- O<sub>8</sub>SiSr<sub>6</sub> in Fm-3m: mTASK reciprocal of the direction-averaged inverse hole effective mass 1.279 m₀
- HgMg<sub>2</sub>S<sub>4</sub>Zn in P3m1: HSE06 theoretical lowest direct band-gap energy E<sub>dir</sub> 2.170 eV
- AlTa in P2<sub>1</sub>/m: r2SCAN room-temperature resistivity 25.1 μΩ·cm; vs measured: AlTa (phase not stated): resistivity 27 μΩ cm
- AlPS<sub>4</sub> (aluminum thiophosphate) in I-4: PBEsol directionally averaged long-wavelength refractive index 2.336, refractive index difference n<sub>e</sub> − n<sub>o</sub> 0.037
- MgCdSn2As4 in I-4: PBEsol+D3(BJ) cell volume per atom 26.9 Å^3/atom
- AlPSi in P3m1, under uniaxial strain of -4.5% in the [0001] direction, other dimensions fixed: GW (G0W0 from r2SCAN) theoretical lowest direct band-gap energy E<sub>dir</sub> 2.413 eV
- MgSiO<sub>3</sub> (magnesium metasilicate) in C2/m: rigid-ion Morse (force field) lowest zone-centre optic mode frequency (negative when imaginary) 150.2 cm^-1
- MgPO3 in R-3: r2SCAN+D4 effective mass of electrons 0.87 m₀
- Al<sub>2</sub>InP<sub>2</sub>Sb in P3m1, +1.2% (0001) biaxial strain: r2SCAN theoretical bandgap energy 0.16 eV
- Hf3ZrC2N2 in Cmmm: LDA theoretical bandgap energy 0.00 eV
- KHg2AlS4 in I222: EV93 effective mass of electrons 0.33 m₀
- AuCu<sub>6</sub>Zn in P4/mmm: PBEsol cell volume per atom 12.3 Å^3/atom
- BeGa<sub>2</sub>N<sub>4</sub>Si in I-42m: OFR2 effective mass of electrons 0.32 m₀
- TlGaSSe in C2/m, +1.5% uniaxial strain along [100]: r2SCAN+rVV10 lowest zone-centre optic mode frequency (negative when imaginary) 34.55 cm^-1
- ordered In<sub>2</sub>Se<sub>2.5</sub>S<sub>0.5</sub> in Cm, -2.4% strain applied along the [010] axis: r2SCAN+D3(BJ) longest Se bond length in the first coordination shell 2.792 angstrom, average lateral strain 0.663 %
- Hf2Pt3Al in R-3m: r2SCAN+D3(BJ) formation energy -1.01 eV per atom